Calculated properties

Within PBEsol, the band of the Si-N stretch of N bonded to two C and Si (mixed with the N-C stretch of CH3 bonded to N; one mode per cell) at the reacting site after the step Hf(NEtMe)4 → Hf(NEtMe)3* + NEtMe* on bare buckled-dimer Si(100)-p(2×2) surface (simulation cell of 1.2 nm²) (remark: not checked against measurements; the product may have lower forms; rough, from few k-points) is found to have an absolute IR intensity A per cell (E ∥ surface, both directions summed) of 15 km/mol.
The band of the antisymmetric Si-Cl stretch of Cl bonded to Ru and Si (one mode per cell) at the reacting site after the step SiCl4 → SiCl3* + Cl* on bare ruthenium (0001) substrate (simulation cell of 1.0 nm²) was studied in rev-vdW-DF2 (remark: not checked against measurements; the product may have lower forms), where its out-of-plane IR intensity per cell equals 0.0 km/mol.
The band of the O-H stretch of hydrogen-bonded OH bonded to two Zr (4 modes per cell) on hydroxylated monoclinic ZrO2(001), with 7.5 bridging OH per nm² (1.1 nm² cell) was studied in r²SCAN+rVV10 (remark: not checked against measurements), where its out-of-plane IR intensity per cell equals 18 km/mol.
Within r²SCAN+rVV10, the band of the O-H stretch of weakly hydrogen-bonded OH bonded to Si (the higher in wavenumber of 2 such; one mode per cell) at the reacting site before the step Mg-O-H* + Hf(NMe2)4 → Mg-O-Hf(NMe2)3* + HNMe2 (earlier: MgCp2 binds at O-H and loses Cp as CpH, then H2O replaces the grafted group's Cp with OH, releasing CpH) on alpha-cristobalite SiO₂ (101) surface carrying 4.9 × 10¹⁴ single silanols/cm² (simulation cell of 1.6 nm²) (remark: not checked against measurements; other bonds also changed, which the equation doesn't show) is found to have an out-of-plane IR intensity per cell of 12 km/mol.
Within rev-vdW-DF2, the band of the symmetric Mo-F stretch of F bonded to three Mo (one mode per cell) at the reacting site before the step F* + BF2* → BF3 (earlier: BF3 dissociates at its bond to F) on bare molybdenum (110) substrate (simulation cell of 1.1 nm²) (remark: not checked against measurements) is found to have an out-of-plane IR intensity per cell of 2.1 km/mol.
Within PBEsol, the band of the twist of NH2 bonded to two Ir (the lower in wavenumber of 2 such; one mode per cell) at the reacting site after the step N2H4 → NH2* + NH2* (N2H4 dissociates at its N-N bond) on bare Ir(111) (1.0 nm² cell) (remark: not checked against measurements; the product may have lower forms) is found to have an out-of-plane IR intensity per cell of 0.0 km/mol.
Within PBEsol, the band of the Si-N stretch of NH2 bonded to Si (mixed with the motion of the slab's own bonds; one mode per cell) at the reacting site before the step N-H* + SiHCl3 → N-SiHCl2* + HCl on β-Si₃N₄(0001) with NH₂ and NH coverages of 6.0 and 6.0 nm⁻² (simulation cell of 1.5 nm²) (remark: not checked against measurements) is found to have an out-of-plane IR intensity per cell of 13 km/mol.
The band of the Si-O stretch of O bonded to Ga and Si (mixed with the Ga-O stretch of O bonded to Ga and Si; one mode per cell) at the reacting site after the step O-H* + SiH3(NiPr2) → O-SiH3* + HNiPr2 on OH-terminated amorphous InGaZnO₄ (6.9 OH nm⁻²) (simulation cell of 1.2 nm²) was studied in rev-vdW-DF2 (remark: not checked against measurements; one small patch, and a learned potential made the glass; the product may have lower forms), where its out-of-plane IR intensity per cell equals 16 km/mol.
Within r²SCAN+rVV10, the band of the Hf-O stretch of OH bonded to two Hf (one mode per cell) at the reacting site before the step O-MoF5* + H2O → O-MoF4(OH)* + HF (earlier: MoF6 binds at O-H and loses F as HF) on HfO₂(1̄11) (monoclinic, hydroxylated, terminal OH 2.3/nm², bridging OH 2.3/nm²) (simulation cell of 1.3 nm²) (remark: not checked against measurements; other bonds also changed, which the equation doesn't show; less sure, as it couples to atoms that were held) is found to have an out-of-plane IR intensity per cell of 0.4 km/mol.
Within PBEsol, the band of the bend of CH bonded to two C (the 5th highest in wavenumber of 8 such; 2 modes per cell) at the reacting site after the step aniline → NHPh* + H* (aniline dissociates at a bond to H) on bare copper (111) substrate (simulation cell of 0.9 nm²) (remark: not checked against measurements; the product may have lower forms) is found to have an out-of-plane IR intensity per cell of 0.1 km/mol.
Within PBEsol, the band of the antisymmetric Mo-O stretch of O bonded to Mo (mixed with the bend of NH bonded to three Al; one mode per cell) at the reacting site after the step O-H* + MoO2Cl2 → O-MoO2Cl* + HCl on (101̄0) face of AlN whose topmost Al atoms each carry one OH and whose topmost N atoms each carry one H (simulation cell of 0.9 nm²) (remark: not checked against measurements; the product may have lower forms; rough, from few k-points) is found to have an absolute IR intensity A per cell (E ∥ surface, both directions summed) of 260 km/mol.
Within rev-vdW-DF2, the band of the bend of CH bonded to two C and W (mixed with the C-N stretch of NH bonded to C and two W; the 2nd highest in wavenumber of 7 such; 2 modes per cell) at the reacting site after the step aniline → NHPh* + H* (aniline dissociates at a bond to H) on bare tungsten (110) substrate (simulation cell of 1.1 nm²) (remark: not checked against measurements; the product may have lower forms) is found to have an out-of-plane IR intensity per cell of 0.2 km/mol.
The band of the antisymmetric deformation of CH3 bonded to N (mixed with the umbrella of CH3 bonded to N; 12 modes per cell) at the reacting site after the step O-H* + Hf(NMe2)4 → O-Hf(NMe2)3* + HNMe2 on 4H-SiC(0001):OH (1 OH per top Si) (simulation cell of 1.0 nm²) was studied in rev-vdW-DF2 (remark: not checked against measurements; an idealized termination; the product may have lower forms), where its out-of-plane IR intensity per cell equals 14 km/mol.
The band of the C-H stretch of CH bonded to two C and Ru (5 modes per cell) at the reacting site after the step RuCp2 → Ru(C5H5)* + C5H5* on bare rhodium (111) substrate (simulation cell of 1.0 nm²) was studied in PBEsol (remark: not checked against measurements; the product may have lower forms), where its out-of-plane IR intensity per cell equals 1.2 km/mol.
The band of the O-H stretch of hydrogen-bonded OH bonded to two Al (the higher in wavenumber of 2 such; one mode per cell) at the reacting site before the step O-SiMe3* + Al2Me6 → O-Al2Me5* + SiMe4 (earlier: SiMe3(NMe2) binds at O-H and loses NMe2 as HNMe2) on hydroxylated α-Al2O3(0001), with 15.3 bridging OH per nm² (1.4 nm² cell) was studied in r²SCAN+rVV10 (remark: not checked against measurements), where its out-of-plane IR intensity per cell equals 140 km/mol.
The band of the bend of OH bonded to Si (mixed with the Si-O stretch of OH bonded to Si; motion of the slab's own bonds; 2 modes per cell) at the reacting site after the step O-H* + MoO2Cl2 → O-MoO2Cl* + HCl on Si₀.₅Ge₀.₅(100) with OH at each dimer's Si site and H at its Ge site, arranged on alternate sides of the dimer row (simulation cell of 1.2 nm²) was studied in PBEsol (remark: not checked against measurements; one random arrangement of the alloy; the product may have lower forms), where its out-of-plane IR intensity per cell equals 12 km/mol.
The band of the Si-H stretch of SiH3 bonded to Si (the lower in wavenumber of 2 such; one mode per cell) at the reacting site after the step Si2H6(g) → Si2H5* + H* (at neighbouring atoms of two dimers in one row (bare Ge and bare Ge)) on clean Ge(001)-(2×1) surface (simulation cell of 2.6 nm²) was studied in r²SCAN+rVV10 (remark: not checked against measurements; the product may have lower forms), where its out-of-plane IR intensity per cell equals 12 km/mol.